Simulation summary

Calculations on an In atom (neighbours O at 2.10, 2.14, 2.15, 2.18 and 2.19 Å; nearest metal Ga at 3.01 Å; 2.41 Å from the defect) at an O vacancy (charge +1; the missing O was bonded to 3 In and 1 Ga; nearest metals Ga at 1.8 Å, In at 2.4 Å, In at 2.5 Å, In at 2.6 Å and Zn at 3.0 Å) in non-crystalline In–Ga–Zn oxide with [In]:[Ga]:[Zn] = 1:3:2 with r²SCAN (remark: not checked against measurements; a learned potential made the glass; this method's Ga and In couplings were 30 to 70% too small in two measured radicals; the isotropic part lacks core polarization; this form is never the stable one in HSE06) yield an isotropic ¹¹⁵In hyperfine coupling of 272 MHz, a principal ¹¹⁵In hyperfine value (smallest in size) of 263 MHz, a principal ¹¹⁵In hyperfine value (middle in size) of 263 MHz and a principal ¹¹⁵In hyperfine value (largest in size) of 291 MHz.
Calculations on the etch step *ZnCl + HCl(g) → *ZnCl-Cl + H (on 1 O) (HCl splitting its H-Cl bond; once the site has reacted with 1 HCl) on unterminated a-InGaZnO₄ slab (at a site with one Zn that starts bonded to O at 1.96, O at 1.97, O at 2.05 and Cl at 2.30 Å, 1.16 nm² cell) with transition-state theory on RPBE//r²SCAN+rVV10 (remark: not checked against measurements; a barrierless path may exist; one patch of a glass that a learned potential made; the reference surface relaxed to a lower form) yield a log10 of the rate of crossing the barrier in s⁻¹ (from the gas at 1 Torr, per free site, 600 °C) of 2.2.
With HSE06 on r²SCAN+rVV10 geometries, we obtain for a freestanding HfO₂ membrane with (100) faces and 8 cation layers, derived from the polar oIII polymorph (Pca2_1) (polar axis c, with 2 H2O taken up on each face per 25 Å² cell) (remark: this method missed its lab check; sensitive to the arrangement of H; the k-mesh can miss a band edge) an ionisation energy (from the bulk band edge, mean of both faces) of 6.98 eV.
With CCSD(T)//PBE0-D3(BJ), we obtain for the gas-phase reaction GaH2(OH) → GaH2 + OH (remark: not checked against measurements) a bond dissociation enthalpy at 298 K of 456.9 kJ/mol.
With r²SCAN+rVV10+SOC, we obtain for an adatom of Cl on free-standing monolayer SnSe (puckered) (remark: such values missed their lab check) a transition level above valence band (+1/-1) of 0.26 eV, a transition level below conduction band (+1/-1) of 1.04 eV and a transition level relative to the vacuum level (+1/-1) of -4.38 eV.
With transition-state theory on r²SCAN+rVV10, we obtain for the reaction Ru(PhEt)(Et-chd·H)* + H2 → RuH(PhEt)* + Et-chd·H2 on a-SiO₂ (OH coverage 4.1 nm⁻²) after O-H(surf) + Ru(PhEt)(Et-chd)(g) → O-Ru(PhEt)(Et-chd·H)(surf) (1.45 nm² cell, gas at 10 Pa) (remark: not checked against measurements; a higher saddle may lie on the way; a lower path may exist; one patch of a glass that a learned potential made; the precursor's own reaction is doubtful; the slab has a lower form) a log10 of the net rate per site in s⁻¹, ignoring competing reactions (150 °C) of -5.1, a log10 of the net rate per site in s⁻¹, ignoring competing reactions (250 °C) of -3.5, a log10 of the net rate per site in s⁻¹, ignoring competing reactions (350 °C) of -2.3 and a log10 of the net rate per site in s⁻¹, ignoring competing reactions (450 °C) of -1.5.
Calculations on H interstitial in amorphous In-Ga-Zn-O (In:Ga:Zn = 1:1:4) (156-atom sample no. 3, Fermi level at the conduction band minimum, against ½H2) with HSE (remark: a learned potential made the glass; the activation energy is too high, to judge by measurements) yield a lowest formation energy plus long-range migration barrier (charge +1) of 0.28 eV.
Calculations on polar orthorhombic (Pca21) ZrO₂ with C on 6.25% of the cation sites (stress-free, one quasi-random Zr30C2O64 cell, single domain, axis 1 the long one and 3 along the polarization as counted from fluorite) with DFT-LDA (remark: not checked against measurements) yield an elastic constant C11 of 361 GPa, an elastic constant C22 of 359 GPa, an elastic constant C33 of 370 GPa, an elastic constant C23 of 130 GPa, an elastic constant C13 of 127 GPa and an elastic constant C12 of 143 GPa.
With r²SCAN+rVV10, we obtain for AsH3 adsorbed on hydroxylated anatase TiO2(001), with 4.7 terminal OH per nm² (coverage 0.78 per nm², intact) (remark: not checked against measurements; the real surface's reconstruction is left out) an adsorption energy (negative if bound) of -0.34 eV.
Calculations on Al(Me-amd)Cl₂(ads) → AlCl₂(ads) + Me-amd(ads) on RhAl(110) (Al/Rh-terminated) (Me-amd: N,N'-dimethylacetamidinate) with optB88-vdW//rev-vdW-DF2 (remark: this method puts whole depositions too far uphill) yield a reaction energy (each species adsorbed separately) of 0.25 eV.
Calculations on the reaction OH(surface) + HCl(g) → Cl(surface) + H2O(g) on Si0.5Ge0.5(100), with OH on each dimer's Si and H on its Ge, on alternate sides of the row, after replacing 3.3 OH per nm² by Cl (1.23 nm² cell) with r²SCAN+rVV10 (remark: this method missed its lab check on metals; one random arrangement of the alloy) yield a mean reaction energy (from zero up to this coverage) of -0.22 eV and a mean reaction energy (from 2.4 per nm² up to this coverage) of -0.21 eV.
Calculations on an Au-on-In substitution (AuIn) in indium phosphide (charge -2) with GGA-PBEsol yield a distance from Au to P (the 4 nearest P) of 2.42 Å and a stretching force constant between Au and P (the 4 nearest P) of 4.0 eV/Å².